According to linear response in r2SCAN, cubic Ba<sub>3</sub>Nb<sub>4</sub>O<sub>12</sub> (Im-3m) has an electron-phonon coupling strength of 0.23.